Simulation summary

We ran DFT-LDA on Ga3AlP3As (P3m1) and found that its theoretical smallest direct gap is 0.932 eV.

We ran PET-OMat-S (machine-learned potential) on ScTaGe4 (F222) (+0.8% uniaxial strain along [100]) and found that its energy relative to the unstrained cell is 0.672 meV/atom and its uniaxial stress, positive in tension is 1.530 GPa.